{"formula": "gaseous AlMe(nBu)⁻", "case": "singlet, anion of: butyl(methyl)aluminium", "xc": "ωB97X-D3(BJ)", "shortest center-to-ligand Al-C distance [angstrom]": 2.046, "longest Al–C distance from the central atom to a ligand [angstrom]": 2.052, "angle C-Al-C [deg]": 96}
{"formula": "ZnO (zinc oxide)", "case": "Cd replacing Zn (CdZn), neutral, defect concentration 1 × 10²⁰ cm⁻³", "xc": "HSE06 (partly with r2SCAN force constants) + T-matrix and Boltzmann transport", "remark": "the same calculation in r2SCAN missed its lab check; the longest shear waves are probably too slow", "mean inverse phonon lifetime at 0.5 THz from the defect mass difference alone [ns⁻¹]": 0.0058, "mean inverse phonon lifetime at 1 THz from the defect mass difference alone [ns⁻¹]": 0.096}